Simulation summary

## HfGeSi4O12 (C2), at 3 GPa
DFT-PBEsol results
remark: doubtful
hole effective mass mh* harmonically averaged over directions: 2.772 m₀

## TiSi2O6 (C222), +0.75% biaxial strain in the (001) plane
DFT-PBEsol results
d_max from Ti to its first coordination shell: 1.803 Å
out-of-plane strain ε⊥ for the (001) orientation: -0.921 %